Computed values

r²SCANh predicts that L-Mg$_2$NF has a calculated direct gap E$_g$,dir of 3.697 eV. DD-RSH-CAM gives C$_{20}$H$_{14}$S$_2$ (P2$_1$/c) (at 4 GPa) a calculated direct gap E$_g$,dir of 2.012 eV. PBE0 gives KLiWO$_4$ (I$\bar{4}$) a calculated direct gap E$_g$,dir of 7.178 eV. HSE06 gives Cs$_3$H$_2$F (P$\bar{3}$m1) a calculated direct gap E$_g$,dir of 3.943 eV, a median of the optical transition energies of 11.35 eV and a relative energy E$_{rel}$ (reference: Cmcm structure) of -0.03 meV per atom.